We ran r2SCAN+U+rVV10 on strontium manganese tin bromide (SrMnSn$_{2}$Br$_{8}$) in P2/m and found that its m$_{e}$* along b is 0.63 m0, its electron effective mass at 11° from the normal to the ab plane is 0.77 m0 and its electron effective mass along a direction 11° from [100] is 2.2 m0.

When lithium cobalt gallium oxide (Li$_{3}$Co$_{2}$GaO$_{6}$) in P$\bar{3}$m1 is calculated with r2SCAN+U, the average Bader volume per Li atom is 2.9 Å^3, the average Bader volume per Co atom is 7.2 Å^3, the average Bader volume per Ga atom is 6.6 Å^3 and the average Bader volume per O atom is 11.5 Å^3.

When double perovskite Pb$_{2}$MgTeO$_{6}$ in Fm$\bar{3}$m is calculated with DFT (r2SCAN), the average Bader volume per Pb atom is 19.3 Å^3, the average Bader volume per Mg atom is 4.5 Å^3, the average Bader volume per Te atom is 8.0 Å^3 and the average Bader volume per O atom is 12.7 Å^3.

When the La-Pd-In compound La$_{4}$PdIn in F$\bar{4}$3m is calculated with DFT (r2SCAN), the average Bader volume per La atom is 30.2 Å^3, the average Bader volume per Pd atom is 31.9 Å^3 and the average Bader volume per In atom is 35.1 Å^3.